When Ge in place of one Rh atom 0.2 Å below the Al/Rh-terminated RhAl(110) surface is calculated with rev-vdW-DF2 (remark: this method missed its lab check on pure metals), the substitutional energy of Ge at the Rh site (μ_Ge and μ_Rh from the pure solids) is 1.41 eV and the ΔE_seg (this site minus the equivalent site at 4.3 Å depth) is -2.24 eV. When the surface reaction Al(CH3)3(ads) + MoO2Br2(ads) → Al(CH3)3Br(ads) + MoO2Br(ads) on Mo(321) is calculated with RPBE//rev-vdW-DF2 (remark: this method puts whole depositions too far uphill), the energy change of the surface reaction, each species adsorbed on its own is 0.69 eV. We ran rev-vdW-DF2 on the fcc Ir(111) / one sheet of graphene / fcc Ir(111) junction (listed from the bottom up, matched at 13:16:13 surface cells, strained by up to 0.2%, each crystal's close-packed rows turned from the last one's by 14° then 14°, the two leads aligned, taking the sheet's zigzag rows) (remark: the same calculation in r2SCAN missed its lab check; an idealized interface; a layer is distorted or partly rebuilt; a lower structure may exist) and found that its work of adhesion (between the graphene and the upper Ir) is 0.91 J/m². When the second intermediate in the aqueous cleavage of the Si-C bond of SiF3-CH3 (a cluster model of a low-k organosilicate) by water (helped by ethylenediamine) (3 further explicit waters, etchant at 1 mol/L, associative path; at this point: adduct) is calculated with ωB97M-V/SMD//B3LYP-D4, the Wiberg bond order between the central Si and the leaving C is 0.70, the IAO partial charge of the central Si is 1.82 e and the partial charge on the leaving carbon from intrinsic atomic orbital analysis is -0.92 e. We ran B2GP-PLYP-D3(BJ)//ωB97X-D3(BJ) on the gas-phase electron-impact dissociative ionization e + BHCl → BH⁺ + Cl + 2e (remark: not checked against measurements) and found that its reaction threshold energy from thermochemistry at 0 K is 14.01 eV. When the gas-phase reaction ZnMe(OEt) → Zn(OEt) + Me is calculated with ωB97M-V//PBE0-D3(BJ) (remark: this method missed its lab check), the bond dissociation energy at 298 K (as an enthalpy) is 319.2 kJ/mol, the Gibbs energy change on reaction at 298 K and 1 bar is 277 kJ/mol, the Gibbs energy change on reaction at 500 K and 1 bar is 246 kJ/mol and the Gibbs energy change on reaction at 700 K and 1 bar is 215 kJ/mol. When the reaction Si-N + H2O → Si-OH + H-N of one molecule with one Si-N bond in amorphous SiBCN with 8% H (modelled as Si28B24N54C8H10) (at one 1.72 Å bond picked as typical, with the attacked Si bonded to 3 N and 1 C, and the leaving N to 1 B and 2 Si at angles of 108° and 117° to the bond) is calculated with r2SCAN+rVV10 (remark: this method missed its lab check on reaction energies; the glass is a bond-switching model; other bonds change too; this glass's gap and easiest reactions may be those of defects; the attacked bond doesn't fully break), the ΔG_rxn (25 °C, each gas at 1 bar) is 1.25 eV, the ΔG_rxn (400 °C, each gas at 1 bar) is 1.93 eV and the ΔG_rxn (900 °C, each gas at 1 bar) is 2.81 eV. When the N_{As} defect in cubic boron arsenide is calculated with DD-RSH-CAM (remark: a charge may not be stable), the trap level Et − Ev (0/-) is 1.73 eV and the trap depth Ec − Et (0/-) is 0.06 eV.